DFT results

PET-MAD run on monoclinic V3BC2 [No. 5], temperature: 1600 finished: max(αa, αb, αc) − min(αa, αb, αc) for 300–1600 K (MD, universal ML potential) = 1.6 ppm/°C